Calculated properties

As measured, Cu2O (Pn-3m) has a bulk modulus of 111.96 GPa (Cu2O type, adiabatic, Hill average from single-crystal elastic constants, ultrasonic pulse). With PBEsol, we obtain for Cu2O [Pn-3m] a bulk modulus K of 131 GPa.
In the lab, ZnTe (F-43m) shows a bulk modulus of 50.9 GPa. Calculations on wurtzite ZnTe with MACE-MPA-0 (machine-learned potential) yield a bulk modulus K of 47 GPa.
Calculations on hexagonal Al$_9$CdCoMo [P$\bar{6}$m2] with PET-OMat-S (machine-learned potential) yield a bulk modulus K of 64 GPa.
Calculations on B2 GaNi with PBE yield a bulk modulus K of 152 GPa.
Calculations on BaCaHf2O6 [Pm] with MACE-MPA-0 (machine-learned potential) (remark: doubtful) yield a bulk modulus K of 142 GPa.
With PET-OMat-S (machine-learned potential), we obtain for hexagonal VTaN$_2$ [P$\bar{6}$m2] a bulk modulus K of 321 GPa.
Calculations on BaAl2PbO6 [P4/mmm] with MACE-MPA-0 (machine-learned potential) yield a bulk modulus K of 130 GPa.
With PET-OMat-S+D3(BJ) (machine-learned potential), we obtain for tetragonal Mg$_5$Se$_4$Te [I$\bar{4}$m2] a bulk modulus K of 46 GPa.
With MACE-MPA-0 (machine-learned potential), we obtain for tetragonal ZnAg [P4/mmm] (started as P4/mmm) (remark: doubtful) a bulk modulus K of 87 GPa.
With LDA, we obtain for AuCu3-type In$_3$Sc a bulk modulus K of 75 GPa.
With MACE-MPA-0+D3(BJ) (machine-learned potential), we obtain for orthorhombic MgSiAs$_2$O$_8$ [Amm2] a bulk modulus K of 70 GPa.
Calculations on trigonal Ru$_3$LaBa$_2$O$_9$ [P$\bar{3}$m1] with PET-OMat-S (machine-learned potential) yield a bulk modulus K of 159 GPa.